tetragonal MnCoAl2 in P4/mmm, tetragonal, biaxially strained by -2.4% in the (110) plane by DFT (PBEsol) -> total magnetic moment per atom 0.37 μB/atom
tetragonal Fe2Co2N in P4/mmm, tetragonal, +1.6% (001) biaxial strain, out-of-plane dimension fixed by DFT-LDA -> total magnetic moment per atom 1.51 μB/atom
orthorhombic EuH2 in Pnma, orthorhombic by SCAN -> total magnetic moment per atom 2.33 μB/atom
VHfS2Se2, freestanding sheet, uniaxial ε = +1% along the shortest lattice translation by PW91 -> total magnetic moment per atom 0.18 μB/atom
tetragonal Sr3Ru2O7 in I4/mmm, tetragonal, uniaxial strain ε = -2% along [100] by DFT (PBE) -> total magnetic moment per atom 0.31 μB/atom
rhombohedral La2RuAlO6 in R-3, rhombohedral by r2SCAN meta-GGA -> total magnetic moment per atom 0.10 μB/atom
monoclinic Na2CrF5 in C2/c, monoclinic by PBE+U -> total magnetic moment per atom 0.38 μB/atom
cubic K3CoF6 in Fm-3m, cubic by AM05 -> total magnetic moment per atom 0.40 μB/atom
cubic Er in Fm-3m, cubic by r2SCAN+D4 -> total magnetic moment per atom 2.84 μB/atom; vs measured: Er (P63/mmc): saturation moment per atom 9.1 μB (0 K)
tetragonal PtFeCo3Ni3 in P4mm, tetragonal, biaxially strained by -1.5% in the (001) plane by DFT (PBEsol) -> total magnetic moment per atom 1.26 μB/atom
CoCl2, freestanding sheet, εxx = +1.5%, other strain components zero, x ∥ shortest lattice vector by DFT (PBEsol) -> total magnetic moment per atom 1.00 μB/atom
orthorhombic Fe4Co3Ni in Cmmm, orthorhombic, biaxially strained by -1% in the (001) plane by WC -> total magnetic moment per atom 2.06 μB/atom
trigonal Cr2Nb4C3 in P-3m1, trigonal, using the Ta2Nb4C3 cell parameters by r2SCAN meta-GGA -> total magnetic moment per atom 0.51 μB/atom
tetragonal Fe6CoPt in P4/mmm, tetragonal by r2SCAN meta-GGA -> total magnetic moment per atom 2.40 μB/atom
L12 PtNi3, at 2 gigapascals by DFT (PBE) -> total magnetic moment per atom 0.61 μB/atom; vs measured: PtNi3 (Cu3Au type (L1_2), ordered, Pm-3m) at ambient pressure: saturation moment per atom 0.38 μB (annealed, ordered; extrapolated to 0 K)
tetragonal Ni3Cu4 in I4/mmm, tetragonal by vdW-DF-C09 -> total magnetic moment per atom 0.11 μB/atom